When the band of the Si-O stretch of O bonded to Ge and Si (mixed with the Ge-O stretch of O bonded to Ge and Si; one mode per cell) at the reacting site after the step Ge-O-H* + HfCl4 → Ge-O-HfCl3* + HCl (earlier: GeCl4 binds at O-H and loses Cl as HCl, then H2O replaces the grafted group's Cl with OH, releasing HCl (three times)) on α-cristobalite SiO2(101) with 4.9 single silanols per nm² (1.6 nm² cell) is calculated with r²SCAN+rVV10 (remark: such values missed their lab check in r2SCAN+rVV10; the product may have lower forms), the ω_harm is 1017 cm⁻¹ and the harmonic vibrational frequency upon H-to-D isotopic substitution is 1019 cm⁻¹.